Simulation summary

ordered Cs3Ta0.5Nb0.5Te4 (P-43m) by HLE17 → calculated band gap 1.67 eV
SnSi4O9 (C2), at 1.5 gigapascals by r2SCAN0 → calculated band gap 5.36 eV
Zr2CdC (P63/mmc) by PBEsol → elastic constant C33 192.3 GPa, elastic constant C44 22.42 GPa, Poisson's ratio (Hill average) 0.331, longitudinal speed of sound in a polycrystal 4.902 km/s, transverse speed of sound in a polycrystal 2.462 km/s, elastic Debye temperature 314.9 K
ZrScZn4 (P63mc) by r2SCAN+SOC → formation energy -0.34 eV per atom
magnesium titanate (P4mm) by PBEsol (remark: doubtful) → mean electron effective mass 0.94 electron masses
B2Al3AsSb4 (Cm) by r²SCAN → density 4.687 g/cm³, mean distance to the nearest neighbour 2.370 Å, lattice constant a 21.03 Å, lattice constant b 4.008 Å, lattice constant c 5.810 Å, β of the conventional cell 105.9 °
C28H20N2O4 (C2/c), at 3 gigapascals by HSE06+D3(BJ) → calculated smallest direct gap 1.853 eV
Na3GaI4 (I4/mmm), +1.5% uniaxial deformation along [110] by HSE06 → calculated band gap 2.75 eV
UCoSb (F-43m) by LDA (remark: doubtful: the cell isn't fully relaxed) → formation energy -0.21 eV per atom
Ti3Pd4Si4 (Immm) by PBEsol → density of states within about 0.4 eV of the Fermi level 0.590 states/eV per atom
Pt4AuNi5 (P4/mmm), spin-paired calculation by optB86b-vdW (remark: doubtful: it includes the strain energy of another functional's geometry) → energy relative to the ferromagnetic start 21.89 meV per Ni atom
C10H6In2F4N4 (C2/m) by rVV10 → mean electron effective mass 1.42 electron masses
BaLaTi2O5 (P4/mmm) by r²SCAN → density of states within about 0.2 eV of the Fermi level 0.380 states/eV per atom, shear modulus (Hill average) 89.67 GPa, Young's modulus (Hill average) 226.9 GPa, elastic constant C11 323.6 GPa, elastic constant C12 138.8 GPa, elastic constant C13 89.97 GPa
manganese aluminum (P4/mmm), -1.5% uniaxial deformation along [110] by PBEsol → net magnetic moment 1.13 μB per atom
Ni3AuSn2 (P6/mmm), ordered, space group P6/mmm, 33% unlike pairs by vdW-DF-cx (remark: doubtful: it includes the strain energy of another functional's geometry) → energy relative to the P6/mmm order with 67% unlike pairs -37.76 meV/atom
Ga5Al3As8 (R3m), R3m order with 25% unlike pairs by HSE06 → formation energy -0.54 eV per atom
Fe2Co2Ni3 (Cmmm) by EAM (force field) (remark: without LO-TO splitting) → highest zone-center phonon frequency 335 cm⁻¹
Ga3Al3Sb2PAs3 (Cm) by PBEsol → volume 24.2 Å³ per atom
AgAuS (P1), ordered, space group P1, 62% unlike pairs by PET-OMat-S+D3(BJ) (machine-learned potential) → elastic Debye temperature 107.7 K
ordered AlGaS0.5Se2.5 (P-3m1) by r2SCAN+D3(BJ) → density of states within about 0.2 eV of the Fermi level 0.088 states/eV per atom
Pt2Cu4Al9 (P-3m1) by LDA → density of states within about 0.4 eV of the Fermi level 0.247 states/eV per atom
Cu2GaFeO4 (P-6m2), [1-100], [0001] shear strain component = +0.75% by HSE06 → mean distance to the nearest neighbour 1.886 Å, shortest distance from Fe to its first shell of neighbours 2.021 Å, longest distance from Fe to its first shell of neighbours 2.023 Å
trinickel aluminide (I4/mmm) by PBEsol → elastic constant C13 186.7 GPa, elastic constant C33 231.5 GPa, elastic constant C44 136.6 GPa, Poisson's ratio (Hill average) 0.331, longitudinal speed of sound in a polycrystal 6.280 km/s, transverse speed of sound in a polycrystal 3.159 km/s [experiment: Ni3Al (Pm-3m): Poisson's ratio = 0.305 (polycrystal, 298 K)]
tetragonal SrCuO2, at 2 gigapascals by r²SCAN → lattice constant a 3.891 Å, lattice constant c 3.418 Å, density 5.875 g/cm³, mean distance to the nearest neighbour 2.107 Å, shortest distance from O to its first shell of neighbours 1.946 Å, longest distance from O to its first shell of neighbours 1.946 Å [experiment: SrCuO2 (Cmcm) at ambient pressure: density = 5.32 g/cm³ (single crystal, X-ray density); SrCuO2 (tetragonal, P4/mmm) at ambient pressure: a = 3.93, c = 3.43 Å]
C8H6N2O2Te4 (P-1), at 1.5 gigapascals by BEEF-vdW → volume 14.2 Å³ per atom
Y3IrAl3SnGe (P-6), -0.75% uniaxial strain along [11-20] by HSE06 → density of states within about 0.2 eV of the Fermi level 0.203 states/eV per atom, energy relative to the unstrained cell 0.470 meV/atom, uniaxial stress, positive in tension -1.022 GPa
Rb3CoH6 (Fm-3m), biaxially strained by +2.4% in the (111) plane by TASK → onset of strong absorption (10 per μm) 5.265 eV, reflectance at 589 nm 7.107 %, refractive index at 589 nm 1.727, extinction coefficient at 589 nm 0.000, refractive index at 193 nm 0.920, extinction coefficient at 193 nm 1.600
TaW4Ru4 (I4/mmm) by SevenNet-0 (machine-learned potential) → formation energy -0.17 eV per atom
Rh8Co (I4/mmm) by LDA (VWN) (remark: doubtful: the run may have ended in a false, metastable or unconverged electronic or spin state) → density of states within about 0.2 eV of the Fermi level 1.394 states/eV per atom
cubic double perovskite ScPb2TaO6 by HSE06 → formation energy -2.40 eV per atom
Mg2GaAl2 (P2/m) by PET-MAD-S 1.6 (machine-learned potential) (remark: without LO-TO splitting) → highest zone-center phonon frequency 340 cm⁻¹
Mg4PdAg2 (R-3m) by HISS → volume 19.5 Å³ per atom